DFT results

Crystal, Symmetry, Theory, Remark, Highest phonon wavenumber at q = 0 (without LO–TO splitting) [cm-1]
NaICl4, I4/mcm, r²SCAN, without LO-TO splitting, 276